{"formula": "Ta2Co9Si", "sg": "P-3m1", "case": "double counting: fixed, bands: r2scan, kelvin: 600", "xc": "r²SCAN+DMFT at 600 K with a fixed double counting, paramagnetic", "DMFT bandgap Eg in the PM phase [eV]": 0.0, "DMFT mass enhancement": 1.43, "largest dynamically screened local magnetic moment along a single axis in the paramagnetic phase (DMFT) [μB]": 0.21, "largest instantaneous local magnetic moment along one axis from DMFT [μB]": 1.42}